| compound | symmetry | system | functional | result | measured |
|---|---|---|---|---|---|
| YRe$_{2}$SiC | #63 | - | PW91 | volume 15.8 Å³ per atom | - |
| 1T-HfS$_{2}$ | - | freestanding sheet, 3-layer-thick film | PBE0@PBE | calculated band gap 2.79 eV | bulk HfS2 (P-3m1): band gap 1.96 eV |